First-principles data

formula & space group & case & theory & remark & E$_{form}$ [eV] & experimental value \\
\hline
c-Si & - & V$_{Si}^{0}$, supercell size: 32 atoms, reference: pure elements & WC & doubtful: it includes the strain energy of another functional's geometry & 3.7 & Si (Fd-3m): vacancy formation energy 4 eV (high-purity bulk, sealed in hydrogen atmosphere) \\
Bi$_2$Sb$_2$Se$_3$Te$_3$ & Cm & H$_{i}^{0}$, supercell size: 30 atoms, reference: pure elements & PET-OMat-S+D3(BJ) (machine-learned potential) & - & 0.9 & - \\
Ba$_2$ZrNbO$_6$ & Fm$\bar{3}$m & Zr$_{Ba}^{0}$, supercell size: 30 atoms, reference: pure elements & MACE-MPA-0 (machine-learned potential) & - & 3.2 & - \\
PdTaNbS$_6$ & - & Pd$_{S}^{0}$ (site 1 of 6) in a sheet, supercell size: 27 atoms, reference: pure elements & LDA & doubtful: it includes the strain energy of another functional's geometry & 2.8 & - \\
Ga$_4$P$_2$AsSb & R3m & V$_{Ga}^{0}$ (next to 3 P and 1 Sb), supercell size: 32 atoms, reference: pure elements & MACE-MPA-0 (machine-learned potential) & - & 1.9 & - \\
Sn$_2$Si$_5$Ge$_7$ & Imm2 & Ge$_{Sn}^{0}$, supercell size: 28 atoms, reference: pure elements & PET-MAD-S 1.6 (machine-learned potential) & - & -0.2 & - \\
cubic perovskite SrTiO$_3$ & - & V$_{Sr}^{0}$, supercell size: 40 atoms, reference: pure elements & MS2 & doubtful: it includes the strain energy of another functional's geometry & 9.1 & - \\
Co3NiSi4 & R3 & neutral Si vacancy (next to 6 Co, 1 Ni and 6 Si), 32-atom cell, from the pure elements & SevenNet-0 (machine-learned potential) & - & 1.2 & - \\
Sn$_7$Si & P3m1 & V$_{Si}^{0}$, 32-atom cell, Si-rich growth conditions & PW91 & doubtful & 0.5 & - \\
ZnIn$_2$S$_4$ & I4$_1$/amd & Zn$_{In}^{0}$, supercell size: 28 atoms, reference: pure elements & LAK & doubtful: it includes the strain energy of another functional's geometry & 1.5 & - \\
Mg$_2$ZnO$_3$ & P$\bar{3}$m1 & H$_{i}^{0}$, 24-atom supercell under +3% (0001) biaxial strain ({111} of the parent cubic lattice), pure-element chemical potentials & PBE & doubtful: it includes the strain energy of another functional's geometry & 2.9 & - \\
Lu2AlGaB8 & Amm2 & neutral Lu vacancy, 24-atom cell, from the pure elements & PBEsol & - & 4.2 & - \\
Cs$_2$SnBrClI$_4$ & I4mm & Sn$_{i}^{0}$, supercell size: 36 atoms, reference: pure elements & r2SCAN & doubtful & 0.3 & - \\
TaNbC & P3m1 & Ta$_{i}^{0}$, supercell size: 27 atoms, reference: pure elements & PET-MAD-S 1.6 (machine-learned potential) & - & 8.4 & - \\
SnGe$_7$ & Pmm2 & H$_{i}^{0}$, 32-atom cell, Sn-rich growth conditions & MACE-MPA-0 (machine-learned potential) & - & 1.0 & - \\
ZrTe$_2$ & P$\bar{3}$m1 & Te$_{i}^{0}$, 27-atom cell, Te-rich growth conditions & LDA & - & 3.2 & - \\